{"compound": "gas-phase dissociative ionization e⁻ + FeCp(NH2) → FeCp + NH2⁺ + 2 e⁻", "method": "PBE0-D3(BJ)//ωB97X-D3(BJ)", "remark": "not checked against measurements; a ground state's spin is unsure", "0 K thermochemical threshold energy [eV]": 14.62}
{"compound": "gas-phase dissociative electron attachment e⁻ + AlHEt → AlEt + H⁻", "method": "B2GP-PLYP-D3(BJ)//ωB97X-D3(BJ)", "remark": "not checked against measurements", "0 K thermochemical threshold energy [eV]": 1.47}
{"compound": "gas-phase ion-pair dissociation e⁻ + WSCl2 → WSCl⁺ + Cl⁻ + e⁻", "method": "PBE0-D3(BJ)//ωB97X-D3(BJ)", "remark": "not checked against measurements; a ground state's spin is unsure", "0 K thermochemical threshold energy [eV]": 9.29}
{"compound": "dissociative electron attachment to gas-phase B2(OH)4 yielding HOB(OH)B(O)OH⁻ + H", "system": "parent molecule: tetrahydroxydiboron", "method": "B2GP-PLYP-D3(BJ)//ωB97X-D3(BJ)", "remark": "not checked against measurements", "0 K thermochemical threshold energy [eV]": 1.53}